{"formula": "+1%-strained surface terminated by HO–Si–Si(O)–CH3 dimers", "xc": "PBE", "combined strain and steric hindrance energy [eV per dimer]": 1.02}